Simulation summary

formula, space group, method, result
Mn5Co3Sb4, P-43m, r²SCAN, volume 16.9 A^3/atom
hexagonal B3OsW, "P6_3mc, no. 186", r²SCAN, volume 9.9 A^3/atom
trigonal CaMn2Sb2, "P-3m1, no. 164", r²SCAN, magnetization M 0.00 μB per atom
monoclinic AgI2O6, "P2_1/c, no. 14", HSE06+D3, formation energy -0.08 eV atom⁻¹